compound	space group	case	functional	remark	result
Si-site-doped SiGe (F-43m) with 3.7×10²⁰ N atoms per cm³ (1.56% of that sublattice)	-	ordered alloy supercell, periodic charge-neutral doping, pristine r2SCAN lattice constants, SOC not included	DFT (r2SCAN)	not checked against measurements	dopant scattering potential for electrons (rms matrix element times cell volume, between states 0.57 Å⁻¹ apart and 0.04 eV from the band edge) 160 eV Å³
single Cu adatom on bare α-quartz SiO2(0001), closed by siloxane bridges	-	-	transition-state theory on r2SCAN+rVV10	this method missed its lab check on barriers; the prefactor is assumed, and may be tenfold off; only a scale, as the barrier is under 3 kT	rate per path of hopping in the easiest direction (100 °C) 4.4e+11 s⁻¹; rate per path of hopping in the easiest direction (250 °C) 1.4e+12 s⁻¹; rate per path of hopping in the easiest direction (400 °C) 2.9e+12 s⁻¹
vacancy-compensated La-doped Pca2₁ Hf0.5Zr0.5O2, La on 6.25% of cation sites and vacancies on 1.56% of O sites	-	(001) layer under equibiaxial strain of -1%, one Hf15Zr15La2O63 special quasi-random cell, domain-wall-free polarization reversal through the tetragonal phase	DFT-LDA	the same calculation in r2SCAN+rVV10 missed its lab check; the tetragonal structure is distorted; real films switch at far lower fields	intrinsic coercive field from the path's steepest slope (forward) 17.3 MV/cm; intrinsic coercive field from the path's steepest slope (backward) 9.9 MV/cm
bare (0001) surface of α-Al2O3	-	F atom (bonded to S, and to Al of the surface) of intact adsorbed SF6, 0.73 nm⁻² coverage	r2SCAN ΔSCF on r2SCAN+rVV10 geometries	not checked against measurements	initial-state part of the F 1s shift (relative to F bonded to S in gaseous SF6) 1.17 eV
the reaction PO* → O* + P* on Al-terminated θ-CuAl2(001)	-	-	harmonic transition-state theory on r2SCAN+rVV10//rev-vdW-DF2	the same calculation in rev-vdW-DF2 missed its lab check on barriers; the surface itself rearranges	log10 of the forward rate constant in s⁻¹ (200 °C) 6.7; log10 of the forward rate constant in s⁻¹ (300 °C) 7.8; log10 of the forward rate constant in s⁻¹ (400 °C) 8.6; log10 of the backward rate constant in s⁻¹ (300 °C, per site at unit coverages) -8.6
scission of surface-bound CFCO into surface-bound CF and CO on Rh(211)	-	-	RPBE//rev-vdW-DF2	not checked against measurements	reaction energy (each species adsorbed separately) -1.37 eV
cubic BaCd	Pm-3m, No. 221	geometry optimized at the r²SCAN level	HSE06 + Boltzmann transport with a constant mean free path	the same calculation in r2SCAN missed its lab check	apparent carrier density from the size of the mean Hall coefficient at 295 K 3.17 ×10²² cm⁻³; Hall mobility at 295 K per nm of mean free path 1.21 cm²/(V s)
gaseous SnI3	-	name: tin triiodide	ωB97X-D3(BJ)	-	Hirshfeld charge on the Sn atom 0.29 e; Hirshfeld charge on each I atom -0.10 e; Hirshfeld spin population on the Sn atom 0.47; Hirshfeld spin population on each I atom 0.17
vapor-phase conversion of MoO2F2 and SiH2Cl2 into MoH(O)2F and SiHCl2F by exchange of ligands	-	-	transition-state theory with Eckart tunneling on r2SCAN-D4//ωB97X-D3(BJ)	not checked against measurements	log10 of the rate constant in cm³ molecule⁻¹ s⁻¹ (100 °C, high-pressure limit) -24.3; log10 of the rate constant in cm³ molecule⁻¹ s⁻¹ (200 °C, high-pressure limit) -22.4; log10 of the rate constant in cm³ molecule⁻¹ s⁻¹ (300 °C, high-pressure limit) -21.1; log10 of the rate constant in cm³ molecule⁻¹ s⁻¹ (400 °C, high-pressure limit) -20.1
amorphous InGaZnO4 quenched at 3 K/ps	-	Ga atom (neighbours O at 1.81, 1.82, 1.83 and 1.87 Å; nearest metal In at 2.97 Å; 3.51 Å from the defect) at interstitial H (charge 0; as H on metal; nearest metals Zn at 1.7 Å, Ga at 2.1 Å, Zn at 2.8 Å, Ga at 3.2 Å and In at 3.4 Å)	HSE06 on r2SCAN geometries	a learned potential made the glass; this method's Ga and In couplings were 30 to 70% too small in two measured radicals; the isotropic part lacks core polarization; this form is never the stable one in HSE06	isotropic ⁶⁹Ga hyperfine coupling -13.6 MHz; principal ⁶⁹Ga hyperfine value (smallest in size) -9.3 MHz; principal ⁶⁹Ga hyperfine value (middle in size) -15.5 MHz; principal ⁶⁹Ga hyperfine value (largest in size) -16.0 MHz
wurtzite GaN with Zn on 12.5% of the cation sites and Ti on 12.5% of the cation sites	-	stress-free, one quasi-random Ga36Zn6Ti6N48 cell, lowest unconstrained path found for polarization reversal in 48 formula units	DFT (r2SCAN)	not checked against measurements	switching barrier 92.1 meV per formula unit
gas-phase reaction AsH2(iPr) → AsH2 + iPr	-	-	a collision-limit estimate on PBE0-D3(BJ)	not checked against measurements	log10 of an upper bound on the high-pressure rate constant in s⁻¹ (200 °C) -7.0; log10 of an upper bound on the high-pressure rate constant in s⁻¹ (300 °C) -2.5; log10 of an upper bound on the high-pressure rate constant in s⁻¹ (400 °C) 0.6
3C-SiC crystal (F-43m) with 3.0×10²¹ arsenic atoms per cubic centimeter incorporated on 6.25% of its carbon sites	-	neutral dopants arranged periodically, fixed undoped r2SCAN cell, without spin-orbit interaction	LAK on r2SCAN geometries	not checked against measurements	Fermi level above the conduction band edge (undoped host with as many electrons in rigid bands) 0.940 eV; density of states at the Fermi level (undoped host with as many electrons in rigid bands) 5.6e+21 per eV per cm³
clean GaN(10-10)	-	reaction NH3(g) → NH2* + H* (dissociative adsorption; NH2 goes to the Al atom and H to the N atom) at two bonded surface atoms (bare Al and bare N), 1.32 nm² cell	HSE06-D3(BJ)//r2SCAN+rVV10	r2SCAN+rVV10 missed its lab check on barriers	activation barrier (from the adsorbed state) 0.80 eV; transition-state energy (relative to the separated reactants) -1.19 eV
clean RuAl(110)	-	C atom (in C5CrO5; bonded to O and Cr; one of 2 alike) of reacted Cr(CO)6 (split into C5CrO5 (on Al and Ru) and CO (on Al and Ru)), 1.00 nm⁻² coverage	PBEsol ΔSCF on r2SCAN+rVV10 geometries	not checked against measurements; other products may be lower	core-level C 1s binding-energy shift (relative to C bonded to O and Cr in gaseous Cr(CO)6, after adding the adsorbate-free surface's work function) -3.09 eV
1,2,4-triazole adsorbed on bare Cu(111)	-	adsorbed as the whole molecule, 1.14 per square nanometre	vdW-DF2	-	shortest bond from adsorbate N to surface Cu 2.15 Å
tetragonal zirconium trialuminide	-	tetragonal D0₂₃ phase, Pearson symbol tI16	TASK	not checked against measurements	ballistic conductance per area (across the (001) plane) 0.293 ×10¹⁵ S/m²; ballistic conductance per area (across the (100) plane) 0.422 ×10¹⁵ S/m²; ballistic conductance per area (across the (110) plane) 0.421 ×10¹⁵ S/m²; ballistic conductance per area (across the (101) plane) 0.420 ×10¹⁵ S/m²; ballistic conductance per area (across the (111) plane) 0.418 ×10¹⁵ S/m²; ballistic conductance per area (mean over all planes) 0.384 ×10¹⁵ S/m²
dissociation of adsorbed CCHCHCHCH(C)O into adsorbed CCHCCHCH(C)O and H on Ru(10-15)	-	-	r2SCAN+rVV10//rev-vdW-DF2	the same calculation in rev-vdW-DF2 missed its lab check	activation barrier from the adsorbed reactant 1.27 eV
amorphous Ta2O5 surface bearing 4.7 OH groups per nm²	-	reaction O-H* + Hf(NMe2)4 → O-Hf(NMe2)3* + HNMe2 (Hf(NMe2)4 = tetrakis(dimethylamido)hafnium) at a full inhibitor layer of (dimethylamino)trimethylsilane (bound by SiMe3(NMe2) + H* → SiC3H9* + C2H7N; 3.9 per nm²), less one molecule per cell,, 1.27 nm² surface unit cell	rev-vdW-DF2//r2SCAN+rVV10	not checked against measurements; an unconfirmed saddle; one patch of a glass that a learned potential made; the slab has a lower form	transition-state energy (relative to the separated reactants) -0.25 eV; activation barrier (from the adsorbed state) 0.31 eV
otherwise hydrogen-covered silicon (001)-(2×1) surface	-	reaction SiHCl3(g) → SiHCl2* + Cl* (dissociative adsorption) at the two atoms of one dimer (bare Si and bare Si), surface cell area 2.36 nm²	r2SCAN+rVV10	-	zero-point correction to the activation barrier (from the adsorbed state) -0.01 eV; zero-point correction to the transition-state energy (relative to the separated reactants) 0.00 eV; zero-point correction to the adsorption energy before reaction 0.01 eV; zero-point correction to the reaction energy (from the separated reactants to the product) 0.03 eV
gas-phase dissociative electron attachment e⁻ + CH3CHFCH3 → iPr + F⁻	-	parent molecule: 2-fluoropropane	B2GP-PLYP-D3(BJ)//ωB97X-D3(BJ)	not checked against measurements	thermochemical threshold energy at 0 K 1.46 eV
an isolated pair of neutral F and Tl atoms	-	lowest electronic state found, relative to the separate atoms	scalar-relativistic Hartree-Fock	not checked against measurements; lacks spin-orbit coupling, which matters here	interaction energy (0.9 Å apart) 139.3 eV; interaction energy (1 Å apart) 88.27 eV; interaction energy (1.1 Å apart) 55.67 eV; interaction energy (1.2 Å apart) 34.20 eV; interaction energy (1.3 Å apart) 19.70 eV; interaction energy (1.4 Å apart) 10.47 eV
the gas-phase ion-pair formation e⁻ + WHCl3 → WHCl2⁺ + Cl⁻ + e⁻	-	-	CCSD(T)//ωB97X-D3(BJ)	not checked against measurements	thermochemical threshold energy at 0 K 8.81 eV
cubic Al2Sc	Fd-3m, No. 227	randomly placed Sc vacancies, c = 5.9/100 per lattice site, or 18% relative to Sc sites only	LDA on PBEsol geometries	-	density of states at the Fermi level 0.58 states/(eV atom)
the reaction WOF3* → WF3* + O* on Si-terminated tetragonal WSi2(112)	-	-	r2SCAN+rVV10//rev-vdW-DF2	this method puts whole depositions too far uphill; the surface itself rearranges	reaction energy (each species adsorbed separately) 0.53 eV
Σ33 (554)[1-10] symmetric tilt grain boundary in bcc Ta	-	-	PBEsol + Landauer transport	the same calculation in r2SCAN missed its lab check	specific resistance 0.612 fΩ m²; mean electron reflection probability 52.0 %; Landauer conductance per area 0.8499 ×10¹⁵ S/m²
HfCp2Cl2 adsorbed on β-Si3N4(0001) with 6.0 NH2 and 6.0 NH per nm²	-	coverage 0.67 per nm², intact	r2SCAN+rVV10	not checked against measurements	adsorption energy (negative if bound) -0.77 eV
the reactant complex of the gas-phase reaction Hf(CH3O)3Cp + B(OH)(OSiH3)2 → Hf(OB(OSiH3)2)(CH3O)2Cp + CH3OH	-	singlet; second reactant: a molecular model of boron's hydroxyl; surface modeled: silica	PW6B95-D3(BJ)//ωB97X-D3(BJ)	not checked against measurements	enthalpy at 298 K relative to the separated reactants -74.9 kJ/mol
monoclinic ZrO2	P21/c	Ge on Zr's site next to interstitial O, in its lowest form at each charge	DD-r2SCAN	not checked against measurements	relaxation volume (charge 0) 8.7 Å³; slope of the formation energy with tensile biaxial strain in the (001) plane (charge 0) 21 meV/%; slope of the formation energy with tensile strain under uniaxial stress along [100] (charge 0) 8 meV/%
H at an interstitial site in amorphous In-Ga oxide (In:Ga = 1:5 at. ratio)	-	simulation cell of 180 atoms, sample ID 3, Fermi level at the conduction band bottom, energies vs. ½H2	DD-PBE0	a learned potential made the glass; not checked against measurements	formation energy at the most stable site (charge +1) -0.58 eV; formation energy at the most stable site (charge -1, counting only the hydride at -1) 0.23 eV
the reaction CNH* → CN* + H* on N-terminated ε-TaN(10-11)	-	-	harmonic transition-state theory on optB88-vdW//rev-vdW-DF2	the same calculation in rev-vdW-DF2 missed its lab check on barriers; a much lower path may exist	log10 of the forward rate constant in s⁻¹ (200 °C) 3.2; log10 of the forward rate constant in s⁻¹ (300 °C) 5.1; log10 of the forward rate constant in s⁻¹ (400 °C) 6.4; log10 of the backward rate constant in s⁻¹ (300 °C, per site at unit coverages) -2.4
Al_4 on clean Ti-terminated TiN(111)	-	lowest-lying isomer found, unreacted with the support	RPBE	the same calculation in r2SCAN+rVV10 missed its lab check; a larger cell may hold a lower, longer shape; the program warned about an electronic state; the slab's magnetism may be an artefact	binding energy per atom against isolated adatoms (positive if bound) 0.40 eV; energy to detach one atom as an isolated adatom 0.44 eV